DFT results

Calculations on tetragonal ordered Ba₀.₅Sr₁.₅CuO₂Se in I4mm, No. 107 with DFT (PBEsol) yield a mean density of states in a window of roughly ±0.4 eV centred on EF of 0.344 states/eV per atom, a Hill-averaged shear modulus GH of 39.70 GPa, a Young's modulus (Voigt–Reuss–Hill average) of 100.6 GPa, a highest phonon frequency at q = 0 for the cell used in the calculation of 518.5 cm^-1, a ΔH_mix relative to Ba₂CuO₂Se (P4/mmm) and Sr₂CuO₂Se (P4/mmm) of 4.626 meV/atom and a νH of 0.267.

With HSE06 hybrid DFT, we obtain for orthorhombic Mo₂SnPb₃ in Fmm2, No. 42 a mean density of states in a window of roughly ±0.4 eV centred on EF of 0.331 states/eV per atom, a Hill-averaged shear modulus GH of 80.87 GPa, a Young's modulus (Voigt–Reuss–Hill average) of 197.1 GPa, a highest phonon frequency at q = 0 for the cell used in the calculation of 207.9 cm^-1, a ΔH_mix relative to MoSn₂ (I4/mcm) and MoPb₂ (I4/mcm) of 9.618 meV/atom and a νH of 0.219.

With r2SCAN meta-GGA, we obtain for tetragonal Ba₄Mg₄CuAg₃ in I4mm, No. 107 a mean density of states in a window of roughly ±0.4 eV centred on EF of 0.716 states/eV per atom, a highest phonon frequency at q = 0 for the cell used in the calculation of 221.4 cm^-1 and a ΔH_mix relative to BaMgCu (P4/nmm) and BaMgAg (P4/nmm) of 3.029 meV/atom.

Calculations on monoclinic ordered Ni₂Ga₂Si₀.₅Ge₀.₅ in C2/m, No. 12 with DFT-LDA yield a mean density of states in a window of roughly ±0.4 eV centred on EF of 0.299 states/eV per atom.

Calculations on tetragonal TaVCu₆Zn₄ in I4/mmm, No. 139 (shear strain of +3.6% between the [110] and [001] directions) with HSE06 hybrid DFT yield a mean density of states in a window of roughly ±0.4 eV centred on EF of 0.354 states/eV per atom, a strain energy of 5.323 meV/atom and a shear component of the stress tensor of 3.559 GPa.

With HSE06+D3(BJ), we obtain for trigonal HfW₃Se₇Te in P3m1, No. 156 a mean density of states in a window of roughly ±0.4 eV centred on EF of 0.096 states/eV per atom.

With WC, we obtain for triclinic TiNbSi₄ in P1̄, No. 2 a mean density of states in a window of roughly ±0.4 eV centred on EF of 0.433 states/eV per atom.

With DFT-LDA, we obtain for orthorhombic TaNb₂As₅ in Cmc2₁, No. 36 a mean density of states in a window of roughly ±0.4 eV centred on EF of 0.508 states/eV per atom.

With optPBE-vdW, we obtain for trigonal Ti₅MoAl₂C₄ in P3̄m1, No. 164 a mean density of states in a window of roughly ±0.4 eV centred on EF of 0.367 states/eV per atom.

With AM05, we obtain for NiAu2Ag in Cm a mean density of states in a window of roughly ±0.4 eV centred on EF of 0.855 states/eV per atom.

With DFT-LDA, we obtain for trigonal In₅GaN₅As in P3m1, No. 156 a mean density of states in a window of roughly ±0.4 eV centred on EF of 0.113 states/eV per atom.

Calculations on tetragonal CoAgNi₄Ga₂ in I4/mmm, No. 139 with SCAN+rVV10 yield a mean density of states in a window of roughly ±0.4 eV centred on EF of 0.529 states/eV per atom, a DOS spin polarization near EF of -27.92 % and a maximum spin magnetic moment on a single atom of 1.901 Bohr magnetons.

Calculations on Ta3MoV2C6 in P4mm with HSE06 hybrid DFT yield a mean density of states in a window of roughly ±0.4 eV centred on EF of 0.352 states/eV per atom.

With N12, we obtain for Ir2ZnAl in I4/mmm a mean density of states in a window of roughly ±0.4 eV centred on EF of 0.311 states/eV per atom.

Calculations on trigonal Cd₃Sn₃Se₅Te in P3m1, No. 156 (lattice fixed to that of Cd₃Zn₃Se₅Te) with DFT (PBEsol) yield a mean density of states in a window of roughly ±0.4 eV centred on EF of 0.329 states/eV per atom.

Calculations on cubic ReO₃ in Pm3̄m, No. 221 with DFT-LDA yield a mean density of states in a window of roughly ±0.4 eV centred on EF of 0.205 states/eV per atom.

Calculations on trigonal HfNbMoN₃ in P312, No. 149 with r²SCAN+rVV10 yield a mean density of states in a window of roughly ±0.4 eV centred on EF of 0.219 states/eV per atom.

With r2SCAN meta-GGA, we obtain for orthorhombic WCrMo in Fmm2, No. 42 a mean density of states in a window of roughly ±0.4 eV centred on EF of 0.597 states/eV per atom, a highest phonon frequency at q = 0 for the cell used in the calculation of 322.6 cm^-1 and a ΔH_mix relative to WCr₂ (I4/mmm) and WMo₂ (I4/mmm) of 36.67 meV/atom.

Calculations on tetragonal Ta₂NbRu in P4/mmm, No. 123 with DFT-LDA yield a mean density of states in a window of roughly ±0.4 eV centred on EF of 0.577 states/eV per atom.

With r²SCAN-L, we obtain for D022 NbAl₃ a mean density of states in a window of roughly ±0.4 eV centred on EF of 0.169 states/eV per atom.

Calculations on monoclinic Sn₂Te₂Se in C2/m, No. 12 with rVV10 yield a mean density of states in a window of roughly ±0.4 eV centred on EF of 0.540 states/eV per atom.

With HSE06 hybrid DFT, we obtain for tetragonal ScCu₂O₄ in I4₁/a, No. 88 a mean density of states in a window of roughly ±0.4 eV centred on EF of 0.139 states/eV per atom, a DOS spin polarization near EF of 100 % and a maximum spin magnetic moment on a single atom of 0.473 Bohr magnetons.

With DFT-LDA, we obtain for monoclinic Y₂GeCl₂ in C2/m, No. 12 a mean density of states in a window of roughly ±0.4 eV centred on EF of 0.189 states/eV per atom.

With r2SCAN meta-GGA, we obtain for YZn2AlGa in F222 a mean density of states in a window of roughly ±0.4 eV centred on EF of 0.233 states/eV per atom, a highest phonon frequency at q = 0 for the cell used in the calculation of 299.0 cm^-1 and a ΔH_mix relative to YZn₂Ga₂ (I4/mmm) and YZn₂Al₂ (I4/mmm) of -2.564 meV/atom.